Calculated properties

Compound; Case; Theory; Remark; Energy of the initial state relative to the neutral passivated site alone and H2 in the gas [eV]; Energy of the transition state relative to the neutral passivated site alone and H2 in the gas [eV]; Energy of the final state relative to the neutral passivated site alone and H2 in the gas [eV]
N dangling bond (backed by three Ga) near the interface of Al2O3 on GaN(0001); 1.0 Å into the GaN from interface 2, the N face, (000-1), of GaN against Al2O3, total charge 0, reaction: N-H + H′2 → N-H′ + HH′; HISS; "one path at one site in one model; not checked against measurements"; 0.76; 4.18; 0.75
O dangling bond (backed by one Al and one H) near the interface of amorphous Al2O3 on monolayer WSe2; 0.9 Å into the amorphous Al2O3 from interface 2, total charge 0, reaction: O-H + H′2 → O-H′ + HH′; r²SCAN+rVV10; "one path at one site in one model; an end point may not be fully relaxed; not checked against measurements"; 0.42; 1.99; 0.42